{"formula": "V₃NiSb₅", "sg": "Fmmm", "xc": "r²SCAN+rVV10", "net spin moment [μB per atom]": 0.00}
{"formula": "Ge2SiS6", "sg": "C2/c", "xc": "r²SCAN+rVV10", "atomic volume [Å3/atom]": 24.2}
{"formula": "ordered KGe₀.₅Si₀.₅", "sg": "P23", "xc": "DFT (r2SCAN)", "ΔHf [eV per atom]": -0.21}
{"formula": "MnFeO2(OH)", "sg": "Cmc21", "xc": "r²SCAN+U+rVV10", "net spin moment [μB per atom]": 0.00}
{"formula": "SrAu5Al2As", "sg": "I4mm", "xc": "DFT (r2SCAN)", "ΔHf [eV per atom]": -0.47}
{"formula": "BaMo₂O₆", "sg": "Cmcm", "xc": "DFT (r2SCAN)", "net spin moment [μB per atom]": 0.00}
{"formula": "ScSb₃Te₆", "sg": "R-3m", "xc": "r²SCAN+rVV10", "atomic volume [Å3/atom]": 32.4}
{"formula": "CoIn2Te4", "sg": "Cm", "xc": "DFT (r2SCAN)", "ΔHf [eV per atom]": -0.30}